Ga8IrCo4 [P4/mmm] / DFT (r2SCAN) / ΔE_f -0.23 eV atom⁻¹
Fe8Mn3Ho3B4 [P6/mmm] / DFT (r2SCAN) / ΔE_f -0.24 eV atom⁻¹
AlBeMn4B4 [Pmma] / DFT (r2SCAN) / ΔE_f -0.36 eV atom⁻¹
Mn2SiO6 [Pnnm] / hybrid DFT (HSE06) / ΔE_f -1.98 eV atom⁻¹
CrV3Zr4As4 [Pm] / DFT (r2SCAN) / ΔE_f -0.92 eV atom⁻¹
ZnCaSrGeS5 [Pca21] / DFT (r2SCAN) / ΔE_f -1.44 eV atom⁻¹
Fe8Al [R-3] / DFT (r2SCAN) / ΔE_f -0.09 eV atom⁻¹
WCrCoCaSe6 [P-1] / DFT (r2SCAN) / ΔE_f -0.83 eV atom⁻¹
anti-CdI2-type Ti2O [P-3m1] / DFT (r2SCAN) / ΔE_f -1.98 eV atom⁻¹
Pt3Ge5 [Pmn21] / DFT (r2SCAN) / ΔE_f -0.36 eV atom⁻¹
Cd2GeTe4 [I-4] / HSE06+D3 / ΔE_f -0.29 eV atom⁻¹
LaCs2F5 [Cmcm] / PBE0 / ΔE_f -3.59 eV atom⁻¹
PdNi5O8 [Pmmm] / DFT (r2SCAN) / ΔE_f -0.99 eV atom⁻¹
TiGa2ZnO6 [Cm] / DFT (r2SCAN) / ΔE_f -2.37 eV atom⁻¹
AlBO2 [Pmmn] / hybrid DFT (HSE06) / ΔE_f -2.17 eV atom⁻¹
Fe5MnB3 [Cmcm] / DFT (r2SCAN) / ΔE_f -0.23 eV atom⁻¹